Computed values

Compound & System & Method & Remark & Result \\
\hline
0.25 ML O(hcp)/Ru(0001)-(2×2) & N atom (bonded to C and N, and to Ru of the surface) of intact adsorbed 1,2,4-triazole, at a coverage of 0.99/nm² & r2SCAN on r2SCAN+rVV10 geometries & - & Bader atomic charge q(N) in the electronic ground state -0.77 e; q_Bader(N) with the core hole (hole charge included) -0.82 e; screening electrons gained by the adsorbate with the core hole (Bader count, which overstates charge transfer) 0.60 \\
low-density non-crystalline InGaZnO4 (mass density 4.75 g/cm³) & Zn atom (neighbours O at 1.93, 1.94 and 2.02 Å; H at 1.78 and 1.80 Å; nearest metal Zn at 2.83 Å; 1.78 Å from the defect) at an O vacancy holding two H (charge +1; as two H on metals; the missing O was bonded to 1 In and 3 Zn; nearest metals Zn at 1.8 Å, In at 2.0 Å, Zn at 2.1 Å, Zn at 3.0 Å and Zn at 3.1 Å) & LAK on r2SCAN geometries & a learned potential made the glass; the structure isn't a minimum in HSE06; this form is never the stable one in HSE06 & s-projected atomic spin population (PAW sphere) -0.013 electrons; l = 1 projected spin population in the atom's PAW augmentation sphere -0.007 electrons; nd↑ − nd↓ in the atom's PAW sphere 0.083 electrons \\